Calculated properties

* black orthorhombic PbCsI3, +1% biaxial strain in (001), no Poisson relaxation: MACE-MPA-0 (machine-learned potential) E_strain 0.685 meV atom⁻¹, half-trace of the in-plane stress tensor (compression negative) 0.216 GPa
* α-PbO2-type SnO2, [010]–[100] shear strain: +5.4%: r2SCAN+D3(BJ)-ATM E_strain 13.70 meV atom⁻¹, shear stress component 6.861 GPa
* SrMgAgSn2 in I-4m2, -3% uniaxial strain along [001]: AM05 (remark: doubtful) E_strain 5.994 meV atom⁻¹
* rhombohedral Pt3Ru2 in R-3m, No. 166, +2.4% biaxial strain in (0001), no Poisson relaxation: PET-OMat-S (machine-learned potential) E_strain 31.08 meV atom⁻¹, half-trace of the in-plane stress tensor (compression negative) 13.05 GPa
* orthorhombic CuSrBaAs2 in Cmc21, No. 36, [001]–[010] shear strain: +4.5%: PET-MAD-S 1.6 (machine-learned potential) (remark: doubtful: it relaxed to a cell whose proportions differ from the given one's by over 8%) E_strain 0.697 meV atom⁻¹, shear stress component 0.609 GPa
* BC8 Si, -2.4% biaxial strain parallel to (001): PET-MAD-S 1.6 (machine-learned potential) E_strain 12.93 meV atom⁻¹, half-trace of the in-plane stress tensor (compression negative) -4.843 GPa
* 4H-ZnS in P63mc, +1.6% uniaxial strain along [0001], other dimensions held: GGA-PBEsol E_strain 1.960 meV atom⁻¹, applied uniaxial stress (σ > 0 for tension) 2.274 GPa
* tetragonal NbZrSe4 in I-4m2, No. 119, ε = -1.5% along [001], all other strain components zero: PET-OMAD-S (machine-learned potential) E_strain 1.190 meV atom⁻¹, applied uniaxial stress (σ > 0 for tension) -1.166 GPa
* ferroelectric orthorhombic ZrO2, -0.5% biaxial strain parallel to (010): rigid-ion Morse (force field) E_strain 0.966 meV atom⁻¹, half-trace of the in-plane stress tensor (compression negative) -2.732 GPa
* stannite ZnCu2GeSe4, -3.6% axial strain in the [100] direction: PET-MAD-S 1.6 (machine-learned potential) E_strain 3.942 meV atom⁻¹, applied uniaxial stress (σ > 0 for tension) -1.526 GPa
* CaIrO3-type MgSiO3, +2% axial strain in the [010] direction: r2SCAN+D4 E_strain 4.148 meV atom⁻¹, applied uniaxial stress (σ > 0 for tension) 8.201 GPa
* hexagonal ordered W0.25Mo0.75Se2 in P-6m2, No. 187, -1.5% axial strain in the [11-20] direction: rVV10 E_strain 2.401 meV atom⁻¹, applied uniaxial stress (σ > 0 for tension) -2.445 GPa